Simulation summary

formula & space group & case & method & remark & result \\
\hline
zincite (zinc(II) oxide) & - & N_i, M_tot = 2 μ_B at q = +1, M_tot = 1 μ_B at q = 0 & HISS & such barriers missed their lab check, and real ones can be far lower & classical barrier to electron trapping by the defect in charge state +1, from configuration-coordinate curves 0.02 eV; ΔEb for e⁻ capture (Marcus), initial charge state +1 0.02 eV; Eb,p (classical, CC diagram, q = 0 before capture) 0.39 eV; Marcus barrier for hole capture in charge state 0 0.25 eV \\
diamond cubic Si & Fd-3m & interstitial B, net spin 0 μB at charge +1 and 1 μB at charge 0 & DD-r2SCAN & one charge is never the lowest (negative U); the carrier changes its orbital on the way; such barriers missed their lab check, and real ones can be far lower & Eb,p (classical, CC diagram, q = 0 before capture) 0.09 eV \\
ordered Hf0.5Zr0.5O2 & Pc & Ga_Hf, net spin moment: 2 μB for charge +1, 1 μB for charge 0, metastable defect configuration for charge 0 & DD-r2SCAN & the same atoms are lower as another defect; the host also self-traps holes; from an extrapolated curve; such barriers missed their lab check, and real ones can be far lower & Eb,p (classical, CC diagram, q = 0 before capture) 0.01 eV; Marcus barrier for hole capture in charge state 0 0.01 eV \\
sapphire (aluminium oxide) & - & Hf_Al, M_tot = 1 μ_B at q = 0, M_tot = 0 μ_B at q = -1 & DD-r2SCAN & a lower electronic state was found; one vibration describes it poorly; such barriers missed their lab check, and real ones can be far lower & classical barrier to electron trapping by the defect in charge state 0, from configuration-coordinate curves 0.25 eV; ΔEb for e⁻ capture (Marcus), initial charge state 0 0.09 eV \\
monoclinic hafnium dioxide & P21/c & N_O, at the O site with 3 Hf neighbors (average distance 2.08 Å), spin moment 1 μB in the +2 charge state and 0 μB in the +1 charge state, with the +1 charge state in a metastable structure & HISS & it has rearranged away from the named sites; one charge is never the lowest (negative U); such barriers missed their lab check, and real ones can be far lower & classical barrier to electron trapping by the defect in charge state +2, from configuration-coordinate curves 2.44 eV; ΔEb for e⁻ capture (Marcus), initial charge state +2 0.82 eV \\
monoclinic ZrO2 & P21/c & Co on Zr's site, net spin 5 μB at charge +2 and 4 μB at charge +1 & DD-r2SCAN & the same atoms are lower as another defect; the spin is unsure; the host also self-traps holes; from an extrapolated curve; such barriers missed their lab check, and real ones can be far lower & Eb,p (classical, CC diagram, q = +1 before capture) 0.02 eV; Marcus barrier for hole capture in charge state +1 0.03 eV \\
zincblende Si0.5Ge0.5 & - & V_Si, atomically ordered alloy, net magnetization 1 μB/cell (q = +1), 0 μB/cell (q = 0) & DFT-HSE06 & the spin is unsure; a lower electronic state was found; such barriers missed their lab check, and real ones can be far lower & Eb,p (classical, CC diagram, q = 0 before capture) 0.02 eV \\
α-quartz silicon dioxide & P3221 & Zn_Si, M_tot = 1 μ_B at q = -1, M_tot = 0 μ_B at q = -2 & DFT-r2SCAN & from an extrapolated curve; such barriers missed their lab check, and real ones can be far lower & Eb,p (classical, CC diagram, q = -2 before capture) 1.46 eV \\
InGaZnO4 (indium gallium zinc oxide) & P2/m & P_O, ordered-cation model, O site with local environment In×3, Zn×1, mean 2.12 Å, N↑ − N↓ equivalent to 1 μB at q = +6 and 0 μB at q = +5 & DD-r2SCAN & it has rearranged away from the named sites; one charge is never the lowest (negative U); an unsure charge correction; such barriers missed their lab check, and real ones can be far lower & classical barrier to electron trapping by the defect in charge state +6, from configuration-coordinate curves 1.76 eV; ΔEb for e⁻ capture (Marcus), initial charge state +6 1.01 eV; Eb,p (classical, CC diagram, q = +5 before capture) 0.00 eV; Marcus barrier for hole capture in charge state +5 0.00 eV \\
beta-trisilicon tetranitride & - & As_Si, M_tot = 0 μ_B at q = +1, M_tot = 1 μ_B at q = 0 & HISS & one charge is never the lowest (negative U); such barriers missed their lab check, and real ones can be far lower & classical barrier to electron trapping by the defect in charge state +1, from configuration-coordinate curves 0.22 eV; ΔEb for e⁻ capture (Marcus), initial charge state +1 0.06 eV; Eb,p (classical, CC diagram, q = 0 before capture) 1.33 eV; Marcus barrier for hole capture in charge state 0 1.07 eV \\
diamond-cubic germanium & - & Fe_Ge, M_tot = 5 μ_B at q = -1, M_tot = 4 μ_B at q = -2 & DFT-HSE06 & such barriers missed their lab check, and real ones can be far lower & classical barrier to electron trapping by the defect in charge state -1, from configuration-coordinate curves 0.51 eV; ΔEb for e⁻ capture (Marcus), initial charge state -1 0.49 eV; Eb,p (classical, CC diagram, q = -2 before capture) 1.52 eV; Marcus barrier for hole capture in charge state -2 1.44 eV \\
4H-SiC & P63mc & C on Si's site next to interstitial H, on the quasi-cubic site of Si, net spin 1 μB at charge 0 and 0 μB at charge -1 & DFT-HSE06 & such barriers missed their lab check, and real ones can be far lower & classical barrier to electron trapping by the defect in charge state 0, from configuration-coordinate curves 0.02 eV; ΔEb for e⁻ capture (Marcus), initial charge state 0 0.00 eV; Marcus barrier for hole capture in charge state -1 1.55 eV \\
wurtzite GaN & P63mc & Cd on Ga's site, net spin 1 μB at charge 0 and 0 μB at charge -1 & DD-r2SCAN & such barriers missed their lab check, and real ones can be far lower & classical barrier to electron trapping by the defect in charge state 0, from configuration-coordinate curves 2.14 eV \\
β-Ga2O3 & C2/m & Ag on Ga's site, on the Ga site with 6 O neighbours at a mean 2.00 Å, net spin 1 μB at charge +1 and 2 μB at charge 0 & HISS & the host also self-traps holes; from an extrapolated curve; such barriers missed their lab check, and real ones can be far lower & Eb,p (classical, CC diagram, q = 0 before capture) 0.04 eV \\
A-lanthanum(III) oxide & - & Zn_La, M_tot = 1 μ_B at q = 0, M_tot = 0 μ_B at q = -1 & DD-r2SCAN & the same atoms are lower as another defect; the host also self-traps holes; from an extrapolated curve; such barriers missed their lab check, and real ones can be far lower & Eb,p (classical, CC diagram, q = -1 before capture) 0.02 eV \\